DFT results

| Formula | Space group | System | Functional | Remark | Result |
|---|---|---|---|---|---|
| scandium hafnium antimonide (ScHfSb) | P4/nmm, tetragonal | neutral argon interstitial, relative to the pure elements, supercell of 24 atoms | DFT (PBEsol) | - | defect formation energy 4.98 eV |
| Ti10Ge3Si3 | P-62m | Ga substituting for Si, 1 in 6 | DFT (PBEsol) | - | electronic density of states near the Fermi level (within about 0.4 eV) 0.712 states/eV per atom |
| CaRbBrI₂ | P2₁/m, monoclinic | (010) face, 9.2 Å thick layer | GAM | doubtful: it includes the strain energy of another functional's geometry | surface energy γ 0.16 J/m^2 |
| KAgC2 | P4/mmm | neutral Ag-on-K antisite, 32-atom cell, from the pure elements | DFT (PBEsol) | - | defect formation energy 2.94 eV |